First-principles data

formula  space group  case  method  remark  isotropic ⁹¹Zr hyperfine coupling a [MHz]
monoclinic ZrO2  P21/c  interstitial F next to interstitial H, charge -1, spin 1/2, about C1 symmetry, nucleus: Zr with 7 O at 2.05 to 2.28 Å, 5.74 Å from the atom with the most spin  PBEsol on HSE06 geometries  hardly checked against measurements for such a metal; this charge is never the stable one; much of the isotropic part may be the PAW potential's error; the isotropic part is numerically unsure by about 3 MHz; the orbital term is left out, and may be large; the isotropic part lacks core polarization  -7.24